DFT results

## OH-terminated α-cristobalite SiO$_{2}$(101) bearing 4.9 single Si–OH groups per square nanometer, C atom (in C8H21HfN2S; bonded to 3 H and C; one of 4 alike) of the adsorbed product of the step O-Hf(NEt2)3* + H2S → O-Hf(NEt2)2(SH)* + HNEt2 (earlier: Hf(NEt2)4 binds at O-H and loses NEt2 as HNEt2), surface coverage 0.61 nm⁻²
r2SCAN ΔSCF on r2SCAN+rVV10 geometries results
remark: its lab check passed, but had no case like this; the product may have lower forms
core-level C 1s binding energy (from the vacuum level of the adsorbate-free surface, calibrated to one measured line): 289.84 eV

## am-HfO$_{2}$ with a surface OH concentration of 6.7 per nm², C atom (bonded to 3 H and O; one of 4 alike) of intact adsorbed Ti(OMe)4, surface coverage 0.84 nm⁻²
HSE06 ΔSCF on r2SCAN+rVV10 geometries results
remark: its lab check passed, but had no case like this; one small patch, and a learned potential made the glass; a bond of the surface opens
core-level C 1s binding energy (from the vacuum level of the adsorbate-free surface, calibrated to one measured line): 290.66 eV